Computed values

Q: What does PBE give for K2PtAs2 (Cmcm) (no spin)?
A: The formation energy is -0.36 eV/atom.

Q: What does r²SCAN+rVV10 give for Rb₂LiVO₄ (Cmc2₁)?
A: The density is 3.69 g/cm³ and the cohesive energy is 4.92 eV/atom.

Q: What does PBEsol+DMFT at 600 K with a fixed double counting, paramagnetic give for LiMnAs (P4/nmm) (double counting: fixed, kelvin: 600)?
A: The paramagnet's largest lasting local moment along one axis by DMFT is 3.9 μB and the largest instantaneous local moment along one axis by DMFT is 4.00 μB.

Task: estimate the r2SCAN result for La₂NiOsI (P6̄m2).
Answer: largest atomic moment 0.05 μB, magnetisation 0.04 T, size of the spin polarisation at Fermi level 23 % and lead of parallel spins over the best other order 2 meV per magnetic atom